Q: What does rev-vdW-DF2 give for a 4-layer WS2 slab with the stacking sequence AbA/BcB/CaC/BcB (sites lettered from the bottom, anions in capitals) (remark: not checked against measurements)?
A: The E_VBM − E_vac (top side) is -5.355 eV and the EC − E_vac,top is -4.236 eV.

Q: What does HSE06 on r2SCAN+rVV10 geometries give for a 5-layer stack of WSe2 in AbA CaC AcA CbC BcB stacking (sites lettered from the bottom, anions in capitals) (remark: not checked against measurements)?
A: The absolute Γ-point VBM position (referenced to the vacuum above) is -5.270 eV, the projected weight of the highest-energy valence band state on layer 1 from the bottom is 4 %, the projected weight of the highest-energy valence band state on layer 2 from the bottom is 19 %, the projected weight of the highest-energy valence band state on layer 3 from the bottom is 34 %, the projected weight of the highest-energy valence band state on layer 4 from the bottom is 34 % and the projected weight of the highest-energy valence band state on layer 5 from the bottom is 9 %.

Q: What does DFT-LDA give for a parallel bilayer of BN in Ab Bc stacking (under a vertical pressure of 8 GPa, sites lettered from the bottom, anions in capitals) (remark: not checked against measurements)?
A: The E_VBM − E_vac (top side) is -5.865 eV and the EC − E_vac,top is -1.698 eV.

Q: What does HSE06 on r2SCAN+rVV10 geometries give for few-layer MoS2 (N = 6, stacking order AbA BcB AbA BcB AbA BcB) (sites lettered from the bottom, anions in capitals) (remark: not checked against measurements)?
A: The absolute Γ-point VBM position (referenced to the vacuum above) is -5.762 eV, the projected weight of the highest-energy valence band state on layer 1 from the bottom is 3 %, the projected weight of the highest-energy valence band state on layer 2 from the bottom is 18 %, the projected weight of the highest-energy valence band state on layer 3 from the bottom is 29 %, the projected weight of the highest-energy valence band state on layer 4 from the bottom is 31 % and the projected weight of the highest-energy valence band state on layer 5 from the bottom is 16 %.